Calculated properties

gold (Au) (Fm3̄m), H interstitial at the 60° 1/2⟨110⟩ dislocation, b = 1/2⟨110⟩, line direction ⟨110⟩, slip plane (111), defect spacing of 8.7 Å along the line by r2SCAN on PBEsol geometries (remark: this method missed its lab check in other metals) => binding energy to the dislocation (positive = attractive) 0.13 eV
SiH2(NEt2)2 adsorbed on Ge(100)-(2×1), with one OH and one H on each dimer, and every OH on the same side of the row, adsorbed as the whole molecule, 0.39 per square nanometre by rev-vdW-DF2//r2SCAN+rVV10 (remark: not checked against measurements; at best metastable, as a reacted form is lower in r2SCAN+rVV10) => adsorption energy (negative if bound) -0.80 eV
amorphous indium gallium oxide with an atomic In:Ga ratio of 1:1, 16 O atoms (those within 4 Å of the defect) at an O vacancy holding two H (charge 0; as two H on metals; the missing O was bonded to 3 Ga; nearest metals Ga at 1.6 Å, Ga at 2.1 Å, Ga at 2.4 Å, In at 3.3 Å and Ga at 3.4 Å) by DFT (r2SCAN) (remark: not checked against measurements; a learned potential made the glass; includes a lasting rearrangement of the glass) => mean initial-state chemical shift in O 1s binding energy with respect to the same sites in the defect-free host 0.02 eV
cubic diamond (carbon), substitutional barium, q = -2, without phonon-carrier scattering by HSE06 (partly with r2SCAN force constants) + T-matrix and Boltzmann transport (remark: the same calculation in r2SCAN missed its lab check on dopants that give free carriers; from a small supercell, whose images affect the defect strongly) => lattice thermal conductivity at 300 K for a defect concentration of 1 × 10¹⁷ cm⁻³ 2570 W/mK, lattice thermal conductivity at 300 K for a defect concentration of 1 × 10¹⁸ cm⁻³ 2370 W/mK, lattice thermal conductivity at 300 K for a defect concentration of 1 × 10¹⁹ cm⁻³ 1490 W/mK, lattice heat conductivity for 1 × 10²⁰ defects per cubic centimetre at 300 K 422 W/mK
GaN (101̄0) slab with every top Ga bonded to one NH₂ and every top N to one H, plus 6.1 adsorbed HF per nm², removal of one surface atom as GaF3(g), simulation cell with a 0.99 nm² cross-section parallel to the surface by HSE06//r2SCAN+rVV10 (remark: not checked against measurements; an upper bound) => E_removal (easiest site found, any ligands from the surface) 4.05 eV
aminated m-HfO₂(001) (3.8 μ-NH₂ nm⁻², 3.8 μ-OH nm⁻²), O atom (bonded to H and C; donating an H bond to N, donating an H bond to O) of intact adsorbed acetylacetone (enol), adsorbed at an areal density of 0.95/nm² by PBEsol ΔSCF on r2SCAN+rVV10 geometries (remark: not checked against measurements; the surface is metastable, as it has a lower form; at best metastable, as a reacted form is lower) => core-level O 1s binding-energy shift relative to O bonded to H and C in gaseous Hacac -0.18 eV
H_i close to the Si(001)–Si₂N₂O boundary, on the a-Si₂N₂O side, 0.1 Å from interface 2, bonds: 1 N at charge +1, 1 Si at charge -1 by hybrid DFT (HSE06) (remark: one site in one model; its depth differs with its charge) => net spin magnetic moment in charge state -1 0.00 Bohr magnetons, shortest bond length of the H atom, to Si, charge state -1 1.582 Å, IAO charge on the hydrogen atom (q = -1) -0.23 e
a-In–Ga–Zn–O with cation ratio In:Ga:Zn = 4:1:1, Zn atom (neighbours O at 1.93, 1.93, 1.97 and 1.99 Å; nearest metal Ga at 3.15 Å), quenched sample no. 7, free of defects by r2SCAN ΔSCF (remark: not checked against measurements; a learned potential made the glass) => Zn 2p BE shift vs. mean Zn BE of the defect-free film -0.33 eV
ligand-exchange pathway from RhH(CO)₄ + Zn(C₂H₅)₂ to Rh(C₂H₅)(CO)₄ + ZnH(C₂H₅) in the gas phase by r2SCAN-D4 on a saddle from the learned potential OrbMol-v2 (remark: not checked against measurements; DFT didn't confirm this saddle) => singlet transition-state energy without ZPE relative to the free reactants 214.7 kJ mol⁻¹
iridium (Ir) (Fm3̄m), decohesion at a (111) layer of cadmium atoms substituting for iridium, 3.91 Cd atoms/nm² (1 per 4 primitive surface cells), charge-neutral supercell, cleaved between atomic layers 2.22 Å apart by DFT (r2SCAN) (remark: not checked against measurements) => change in unrelaxed cleavage energy per Cd atom with respect to the pristine crystal -0.77 eV, maximum traction under rigid separation 37.3 GPa, peak traction change Δσ_max/σ_max,0 relative to the pure crystal -12.2 %
OH-terminated α-cristobalite SiO₂(101) with 4.9 OH nm⁻² as single silanols, reaction O-Zr(C5H5)(NMe2)2* + O → O-Zr(C5H5)(NMe2)(NMeCH2)* + OH (hydrogen abstraction by a radical; following O-H* + ZrCp(NMe2)3 → O-Zr(C5H5)(NMe2)2* + HNMe2; the grafted Zr is bonded to one O of the surface), calculated in a cell of 1.63 square nanometers by r2SCAN+rVV10 => top of the slab's occupied states referenced to vacuum before the step -5.35 eV, E_LUMO − E_vac of the slab before reaction -1.30 eV, E_HOMO − E_vac of the slab after the reaction step with any gaseous product removed -3.67 eV, slab LUMO energy relative to vacuum after the reaction step (any gaseous product removed) -2.24 eV
β-ZrF4(100) with one added ZrF4 unit, reaction Zr(CO)* + 4 F* → ZrF4(CO)(g) at the added Zr atom (originally bonded to 6 F), 1.54 nm² cell by rev-vdW-DF2//r2SCAN+rVV10 (remark: not checked against measurements) => ΔE_des of the etch product 1.49 eV
aqueous cleavage of the Ge-H bond of GeH2(GeH3)-H (a cluster model of germanium) by F⁻ with NH4⁺, 3 additional explicit water molecules, 1 M preassociated etchant, direct pathway without adduct formation by PBE0-D3(BJ)/SMD//B3LYP-D4 (remark: this method missed its lab check) => ΔGRC relative to isolated reactants (T = 25 °C) 26.2 kJ mol⁻¹, free energy change at 25 °C from the separate reactants to the transition state for Ge-F bond making, Ge-H bond breaking and H transfer 141.3 kJ mol⁻¹, ΔGPC relative to isolated reactants (T = 25 °C) 55.6 kJ mol⁻¹
TiF₄ adsorbed on the CH₃-precovered, Si-terminated C54-TiSi₂(111) surface (8.8 CH₃/nm²), 1.36 nm² of surface per periodic cell by rev-vdW-DF2 (remark: the surface itself rearranges; may include a further rebuilding of the surface) => max. Ti-F bond length (adsorbate) 1.78 Å
AlN with dual cation substitution by Ca (16.7%) and Hf (16.7%) in the layered-hexagonal (h-BN-type) phase, layers held planar, epitaxial constraint: wurtzite-phase (0001), biaxial strain +1%, single quasirandom configuration, Al₃₂Ca₈Hf₈N₄₈ by DFT (r2SCAN) (remark: not checked against measurements) => a lattice parameter 3.335 Å, lattice constant c 4.611 Å
single Ni adatom at a close-packed step of V(110) by transition-state theory on r2SCAN+rVV10 with PBEsol's prefactor (remark: this method missed its lab check on barriers; the adatom is metastable, as it's lower once it enters or rearranges the surface) => step-down hop rate per path at 25 °C 2.6e-11 s⁻¹, step-down hop rate per path at 100 °C 1.1e-06 s⁻¹, step-down hop rate per path at 250 °C 0.19 s⁻¹, step-down hop rate per path at 400 °C 160 s⁻¹